First-principles data

hexagonal HfZrTi (space group #187) was studied in r2SCAN meta-GGA, where its avg. Bader charge (Hf) equals 0.29 e, its avg. Bader charge (Zr) equals -0.44 e and its avg. Bader charge (Ti) equals 0.15 e.